Q: What does rev-vdW-DF2 give for Bi on the Te site (site 3 of 4) in trigonal GeSb4Te7 (substituted fraction x = 1/21)?
A: The lattice parameter a is 4.303 Å, the c-axis length is 23.44 Å, the doped-site bond distance d_avg, averaged over the 6 nearest neighbours is 3.081 Å and the per-atom volume change ΔV/V0 is -0.457 %.

When FeNi (tetrataenite, P4/mmm) is measured, the density is 8.275 g/cm³ (calculated from cell).
Q: What does DFT-PBE give for FeNi (R-3m)?
A: The lattice parameter a is 2.516 Å, the c-axis length is 12.40 Å, the mass density is 8.397 g/cm³, the mean nearest-neighbour (NN) spacing is 2.516 Å and the separation of the closest pair of atoms is 2.516 Å.

Task: estimate the r2SCAN+D3(BJ) result for Bi on the W site (site 3 of 3) in W3TaS8 (Pmm2) (substituted fraction x = 1/6).
Answer: lattice parameter a 3.312 Å, lattice parameter b 12.13 Å, c-axis length 5.745 Å, doped-site bond distance d_avg, averaged over the 6 nearest neighbours 2.629 Å and per-atom volume change ΔV/V0 5.454 %

Task: estimate the DFT (r2SCAN) result for W on the Mo site in AlMoB MAB phase (doped with 5.56% tungsten).
Answer: lattice parameter a 3.201 Å, lattice parameter b 13.97 Å, c-axis length 3.100 Å, doped-site bond distance d_avg, averaged over the 6 nearest neighbours 2.351 Å and per-atom volume change ΔV/V0 -0.010 %

Task: estimate the PBE+D3(BJ) result for Sn2S3Se (Pmc21).
Answer: lattice parameter a 3.709 Å, lattice parameter b 6.417 Å, c-axis length 11.81 Å, mass density 4.873 g/cm³, mean nearest-neighbour (NN) spacing 2.606 Å and mean interatomic distance between selenium and its 3 nearest neighbouring atoms 2.695 Å

Q: What does DFT-PBEsol give for Mo on the W site (site 2 of 2) in W2ZnMgO8 (P2) (substituted fraction x = 1/4)?
A: The lattice parameter a is 4.681 Å, the lattice parameter b is 5.696 Å, the c-axis length is 4.919 Å, the doped-site bond distance d_avg, averaged over the 6 nearest neighbours is 1.943 Å and the per-atom volume change ΔV/V0 is -0.289 %.

Q: What does DFT-PBE give for a (11-20)-oriented slab of ZrHf (~10 Å thick)?
A: The lattice parameter a is 5.124 Å, the lattice parameter b is 5.573 Å, the mean nearest-neighbour (NN) spacing is 3.044 Å and the thickness t measured between outermost atomic centres is 7.788 Å.

Task: estimate the PBE+D3(BJ) result for Pt4Se7Te (Cm).
Answer: lattice parameter a 20.49 Å, lattice parameter b 3.811 Å, c-axis length 6.593 Å, mass density 9.941 g/cm³, mean nearest-neighbour (NN) spacing 2.540 Å and interaxial angle β in the conventional cell 108.6 °

Q: What does DFT-PBE give for Cu6As2P3Br3 (R3)?
A: The lattice parameter a is 11.74 Å and the c-axis length is 7.699 Å.

Task: estimate the DFT-PBE result for Ag on the Hg site in HgPtMgSi (P63mc) (substituted fraction x = 1/8).
Answer: lattice parameter a 4.314 Å, c-axis length 8.970 Å, doped-site bond distance d_avg, averaged over the 11 nearest neighbours 2.871 Å and per-atom volume change ΔV/V0 -1.063 %

Task: estimate the DFT-PBE result for Ge on the Sn site (site 1 of 4) in Sn4CuAg11 (Pmm2) (doped with 12.5% germanium).
Answer: lattice parameter a 4.817 Å, lattice parameter b 5.987 Å, c-axis length 10.46 Å, doped-site bond distance d_avg, averaged over the 12 nearest neighbours 2.962 Å and per-atom volume change ΔV/V0 -0.991 %

Q: What does DFT (r2SCAN) give for W substituting for Mo (site 2 of 2) in MoN (P63/mmc) (25% W)?
A: The lattice parameter a is 2.846 Å, the c-axis length is 11.47 Å, the doped-site bond distance d_avg, averaged over the 6 nearest neighbours is 2.215 Å and the per-atom volume change ΔV/V0 is 0.305 %.